First-principles data

Y2ScZnC in P4/mmm | r2SCAN | zinc electric field gradient (V_zz) 5.01 ×10²¹ V/m² | η of the EFG at Zn 0.00 | magnitude of e²qQ/h at the Zn site 14.8 MHz | highest NQR transition frequency for Zn 4.43 MHz | carbon electric field gradient (V_zz) -0.86 ×10²¹ V/m² | η of the EFG at C 0.00
orthorhombic F2 Ga2 O4 Si1 in No. 62 | r2SCAN | fluorine electric field gradient (V_zz) 12.2 ×10²¹ V/m² | η of the EFG at F 0.26
rhombohedral Au15 La2 Sn2 in No. 166 | r2SCAN | lanthanum electric field gradient (V_zz) 4.55 ×10²¹ V/m² | η of the EFG at La 0.00 | magnitude of e²qQ/h at the La site 22.6 MHz | highest NQR transition frequency for La 4.85 MHz | tin electric field gradient (V_zz) -19.2 ×10²¹ V/m² | η of the EFG at Sn 0.00
KAlWO5 in C2/c | r2SCAN | potassium electric field gradient (V_zz) 3.52 ×10²¹ V/m² | η of the EFG at K 0.34 | magnitude of e²qQ/h at the K site 5.14 MHz | highest NQR transition frequency for K 2.62 MHz | aluminum electric field gradient (V_zz) -0.86 ×10²¹ V/m² | η of the EFG at Al 0.97
monoclinic Ac1 Se4 Tl5 in No. 12 | r²SCAN+rVV10 | actinium electric field gradient (V_zz) 6.81 ×10²¹ V/m² | η of the EFG at Ac 0.40
orthorhombic C1 Sb1 Y3 in No. 63 | r2SCAN | carbon electric field gradient (V_zz) -0.35 ×10²¹ V/m² | η of the EFG at C 0.09 | antimony electric field gradient (V_zz) -9.14 ×10²¹ V/m² | η of the EFG at Sb 0.27 | magnitude of e²qQ/h at the Sb site 120 MHz | highest NQR transition frequency for Sb 35.5 MHz
Ca3Cu2In4 in C2/m | r2SCAN | copper electric field gradient (V_zz) 5.60 ×10²¹ V/m² | η of the EFG at Cu 0.09 | magnitude of e²qQ/h at the Cu site 29.8 MHz | highest NQR transition frequency for Cu 14.9 MHz
ScCuZn11 in C2/m | r2SCAN | scandium electric field gradient (V_zz) -0.51 ×10²¹ V/m² | η of the EFG at Sc 0.47 | magnitude of e²qQ/h at the Sc site 2.70 MHz | highest NQR transition frequency for Sc 0.564 MHz | copper electric field gradient (V_zz) -0.89 ×10²¹ V/m² | η of the EFG at Cu 0.18